{"compound": "bare TiC(100) versus amorphous Si3N4 with 4.3 NH2 and 4.3 NH per nm²", "system": "initial uptake of MoF6 with no inhibitor, precursor at 10 Pa", "method": "transition-state theory on r2SCAN+rVV10 (no better than guessing on published processes)", "remark": "this method missed its lab check on sticking probabilities; first steps on ideal surfaces, not a film's selectivity; one patch of a glass that a learned potential made; the slab has a lower form; this approach missed its lab check on selectivity; uptake on TiC(100) may be too high", "log10 of the uptake rate on TiC(100) over that on Si3N4 (250 °C)": 0.2, "log10 of the uptake rate on TiC(100) over that on Si3N4 (400 °C)": 1.0, "log10 of the uptake rate on TiC(100) over that on Si3N4 (550 °C)": 1.7}